DFT results

- L12 TiPd3 (Pm-3m), at 600 K: r²SCAN 50% quantile of the κL-weighted phonon frequency distribution 99 cm-1, 90% quantile of the κL-weighted phonon frequency distribution 170 cm-1
- Sm2OS2 (#14), absolute temperature 300 K: r²SCAN 50% quantile of the κL-weighted phonon frequency distribution 44 cm-1, 90% quantile of the κL-weighted phonon frequency distribution 132 cm-1
- double perovskite Ca2NiWO6, absolute temperature 600 K: r2SCAN+U 50% quantile of the κL-weighted phonon frequency distribution 72 cm-1, 90% quantile of the κL-weighted phonon frequency distribution 229 cm-1
- Li2Co(SO4)2 (#14), absolute temperature 300 K: r2SCAN+U 50% quantile of the κL-weighted phonon frequency distribution 66 cm-1, 90% quantile of the κL-weighted phonon frequency distribution 161 cm-1
- BaSbAsO6 (#149), absolute temperature 300 K: r²SCAN 50% quantile of the κL-weighted phonon frequency distribution 71 cm-1, 90% quantile of the κL-weighted phonon frequency distribution 225 cm-1
- Sr2PdSn2O8 (#12), absolute temperature 300 K: r²SCAN 50% quantile of the κL-weighted phonon frequency distribution 56 cm-1, 90% quantile of the κL-weighted phonon frequency distribution 140 cm-1
- MgRuIrO6 (#163), absolute temperature 300 K: r²SCAN 50% quantile of the κL-weighted phonon frequency distribution 69 cm-1, 90% quantile of the κL-weighted phonon frequency distribution 153 cm-1
- Co7NiSi16 (#225), absolute temperature 600 K: r²SCAN 50% quantile of the κL-weighted phonon frequency distribution 112 cm-1, 90% quantile of the κL-weighted phonon frequency distribution 268 cm-1
- MgGaAlTe4 (I-4), at 300 K: r2SCAN+rVV10 50% quantile of the κL-weighted phonon frequency distribution 33 cm-1, 90% quantile of the κL-weighted phonon frequency distribution 70 cm-1
- AgCuFe2O4 (P-6m2), at 300 K: r2SCAN+U 50% quantile of the κL-weighted phonon frequency distribution 82 cm-1, 90% quantile of the κL-weighted phonon frequency distribution 197 cm-1
- KSmP4O12 (C2/c), at 300 K: r²SCAN 50% quantile of the κL-weighted phonon frequency distribution 59 cm-1, 90% quantile of the κL-weighted phonon frequency distribution 463 cm-1
- La2FeGaO6 (P21/c), at 300 K: r2SCAN+U 50% quantile of the κL-weighted phonon frequency distribution 55 cm-1, 90% quantile of the κL-weighted phonon frequency distribution 239 cm-1
- In3AlSb4 (#215), absolute temperature 600 K: r2SCAN+rVV10 50% quantile of the κL-weighted phonon frequency distribution 31 cm-1, 90% quantile of the κL-weighted phonon frequency distribution 67 cm-1
- CdBe2Se3 (Fdd2), at 600 K: r²SCAN 50% quantile of the κL-weighted phonon frequency distribution 33 cm-1, 90% quantile of the κL-weighted phonon frequency distribution 118 cm-1
- SrRu2O6 (#193), absolute temperature 600 K: r²SCAN 50% quantile of the κL-weighted phonon frequency distribution 67 cm-1, 90% quantile of the κL-weighted phonon frequency distribution 258 cm-1
- alpha-TiNI (Pmmn), at 600 K: r2SCAN+rVV10 50% quantile of the κL-weighted phonon frequency distribution 63 cm-1, 90% quantile of the κL-weighted phonon frequency distribution 476 cm-1
- InSiP3 (#62), absolute temperature 300 K: r²SCAN 50% quantile of the κL-weighted phonon frequency distribution 53 cm-1, 90% quantile of the κL-weighted phonon frequency distribution 187 cm-1
- RhTe6Br3 (#167), absolute temperature 300 K: r2SCAN+rVV10 50% quantile of the κL-weighted phonon frequency distribution 25 cm-1, 90% quantile of the κL-weighted phonon frequency distribution 96 cm-1
- Hf2N2Se (#194), absolute temperature 600 K: r²SCAN 50% quantile of the κL-weighted phonon frequency distribution 96 cm-1, 90% quantile of the κL-weighted phonon frequency distribution 177 cm-1
- Ti3SnO8 (P2), at 300 K: r²SCAN 50% quantile of the κL-weighted phonon frequency distribution 80 cm-1, 90% quantile of the κL-weighted phonon frequency distribution 229 cm-1
- BaCaMn2O5 (#123), absolute temperature 300 K: r2SCAN+U 50% quantile of the κL-weighted phonon frequency distribution 97 cm-1, 90% quantile of the κL-weighted phonon frequency distribution 282 cm-1
- Sn2O3 (R-3), at 300 K: r2SCAN+rVV10 50% quantile of the κL-weighted phonon frequency distribution 39 cm-1, 90% quantile of the κL-weighted phonon frequency distribution 95 cm-1
- HoNiSb (#216), absolute temperature 600 K: r²SCAN 50% quantile of the κL-weighted phonon frequency distribution 70 cm-1, 90% quantile of the κL-weighted phonon frequency distribution 145 cm-1
- AlTaO4 (#109), absolute temperature 600 K: r²SCAN 50% quantile of the κL-weighted phonon frequency distribution 77 cm-1, 90% quantile of the κL-weighted phonon frequency distribution 269 cm-1